First-principles data

Crystal	Space group	Case	Functional	Remark	Result	experiment
half-Heusler BiCoHf	-	-	WC	-	cell volume per atom 19 Å³/atom	-
HgCdO2	P4/mmm, #123	+3% biaxial strain in the (001) plane	GGA-PBEsol	-	electronic DOS in a window of about ±0.2 eV centered on the Fermi energy 0.154 states/eV per atom; Fermi velocity averaged over the Fermi surface 4.067 10⁵ m/s	-
Ni	-	-	DFT-LDA	-	net magnetization 0.6 μ_B/atom	saturation moment per atom 0.606 μB (extrapolated to 0 K)
Ba2HgFeS4	P4/mmm	-1% biaxial strain in the (110) plane	SevenNet-l3i5 (machine-learned potential)	-	strain energy 1.515 meV per atom; avg. in-plane stress (+ = tension) -0.834 GPa	-
GeSe	-	sheet	GGA-PBEsol	-	ionization energy 4.3 eV	-
VMgAsO6	Cm, #8	-0.75% uniaxial strain along [001]	r²SCAN	doubtful	mh* (harmonic average over directions) 4.269 m0	-
WVS4	P-6m2	-	HSE	-	net magnetization 0.2 μ_B/atom	-
PbInSi	P6_3/mmc, #194	-	GGA-PBE	-	cell volume per atom 25 Å³/atom	-
AgNaIBr	R3m, #160	-	rSCAN	-	mh* (harmonic average over directions) 0.876 m0	-
SnSi	F-43m	-3% biaxial strain in the (111) plane	PET-MAD-S 1.6+D3(BJ) (machine-learned potential)	-	cell volume per atom 26 Å³/atom	-
AlGaB2N4	Cm, #8	-3% biaxial strain in the (100) plane	GGA-PBEsol	-	average electron effective mass 0.63 m0	-
Hf3V2N5	R-3m	+2% uniaxial strain along [0001]	GGA-PBE	-	unit-cell parameter a 3.118 angstrom; lattice constant c 37.84 angstrom; volumetric mass density 11.06 g cm⁻³; average nearest-neighbor distance 2.181 angstrom; shortest V–neighbor distance in the first coordination shell 2.071 angstrom; longest V–neighbour distance in the first coordination sphere 2.206 angstrom	-
AlB3N4	Imm2, #44	-	HSE06@PBE	-	calculated bandgap energy 4.6 eV	-
SnZrHfS6	P3m1, #156	at 2 GPa	r²SCAN	-	calculated bandgap energy 0.0 eV	-
NiPtCo	P3m1, #156	-	PET-OMat-S (machine-learned potential)	-	formation energy from the elements 0.0 eV atom⁻¹	-
PtSnSe4	-	ultrathin sheet, +2% biaxial strain in its plane	GGA-PBEsol	-	average nearest-neighbor distance 2.552 angstrom; vertical height h between the lowest and highest atoms 2.934 angstrom; shortest Sn–neighbor distance in the first coordination shell 2.719 angstrom; longest Sn–neighbour distance in the first coordination sphere 2.726 angstrom	-
Bi3As5	R3m	-	GGA-PBEsol	without LO-TO splitting	highest phonon wavenumber at q = 0 (without LO–TO splitting) 208 1/cm	-
anatase (TiO2)	-	+3% biaxial strain in the (001) plane, other dimensions held	GGA-PBEsol	-	average nearest-neighbor distance 1.983 angstrom; shortest O–neighbor distance in the first coordination shell 1.983 angstrom; longest O–neighbour distance in the first coordination sphere 1.986 angstrom	-
AlInP2	P-4m2, #115	-1.5% biaxial strain in the (001) plane	GGA-PBEsol	-	unit-cell parameter a 3.950 angstrom; lattice constant c 5.755 angstrom; volumetric mass density 3.769 g cm⁻³; average nearest-neighbor distance 2.409 angstrom; shortest Al–neighbor distance in the first coordination shell 2.373 angstrom; longest Al–neighbour distance in the first coordination sphere 2.373 angstrom	-
VSTe	-	sheet	GGA-PBE	doubtful	work function Φ 4.5 eV	-
AlCuAsBr	I2_12_12_1, #24	+1.6% biaxial strain in the (001) plane, other dimensions held	PET-OMAD-S (machine-learned potential)	-	strain energy 2.911 meV per atom; avg. in-plane stress (+ = tension) 1.205 GPa	-
Zn4CdMgS6	R3m, #160	-1% biaxial strain in the (11-20) plane	MACE-MPA-0 (machine-learned potential)	-	strain energy 1.472 meV per atom; avg. in-plane stress (+ = tension) -1.083 GPa	-
NbVO4	I4_1md, #109	spins ferromagnetic	GGA-PBE	-	electronic DOS in a window of about ±0.4 eV centered on the Fermi energy 0.358 states/eV per atom; spin polarisation near the Fermi level 90.44 %; maximum spin magnetic moment on a single atom 1.960 μB	-
WSeTe	-	ultrathin sheet	r²SCAN	doubtful	ionization energy 4.7 eV	-